Computed values

Calculations on In2Ir (Fm-3m) with r2SCAN-L yield a D(E) averaged from about 0.4 eV below to about 0.4 eV above E_F of 0.454 states/eV per atom.

Calculations on Ga at the Si position in HfCo2Si2 (I4/mmm) (substituted fraction x = 1/10) with r2SCAN+SOC yield a D(E) averaged from about 0.4 eV below to about 0.4 eV above E_F of 0.477 states/eV per atom.

Calculations on Pt3Ti2 (Fmmm) with DFT-r2SCAN yield a D(E) averaged from about 0.4 eV below to about 0.4 eV above E_F of 0.653 states/eV per atom.

Calculations on PbSO (P213) with OFR2 (remark: doubtful: the average over energy may be far from the value at the Fermi level itself, and can even change the other way) yield a D(E) averaged from about 0.4 eV below to about 0.4 eV above E_F of 0.614 states/eV per atom.

Calculations on a neutral missing Ni atom in Al5NiPdCa (Imm2) (32-site supercell) with r2SCAN+rVV10 yield a D(E) averaged from about 0.4 eV below to about 0.4 eV above E_F of 0.336 states/eV per atom.

With BEEF-vdW, we obtain for Pt at the Co position (10-fold site) in Ni2Co2GeSi3 (Pm) (substituted fraction x = 1/8) a D(E) averaged from about 0.4 eV below to about 0.4 eV above E_F of 0.337 states/eV per atom.

With optB88-vdW, we obtain for Si at the Sn position in yuanjiangite (SnAu) (Si doping level: 6.25%) a D(E) averaged from about 0.4 eV below to about 0.4 eV above E_F of 0.335 states/eV per atom.

Calculations on a neutral O interstitial in PdPtRuTa (Pmmm) (32-site supercell) with DFT-HSE06 yield a D(E) averaged from about 0.4 eV below to about 0.4 eV above E_F of 0.452 states/eV per atom.

Calculations on RuSc6P2 (P31m) with optB88-vdW yield a D(E) averaged from about 0.4 eV below to about 0.4 eV above E_F of 1.067 states/eV per atom.

With r2SCAN+SOC, we obtain for Al4SrBa (F-43m) a D(E) averaged from about 0.4 eV below to about 0.4 eV above E_F of 0.473 states/eV per atom.

With DFT (LDA), we obtain for Ir3Ti5 (P63/mcm) a D(E) averaged from about 0.4 eV below to about 0.4 eV above E_F of 1.082 states/eV per atom.

With DFT-HSE06, we obtain for AuPd2Ca3 (Cmmm) a D(E) averaged from about 0.4 eV below to about 0.4 eV above E_F of 0.285 states/eV per atom.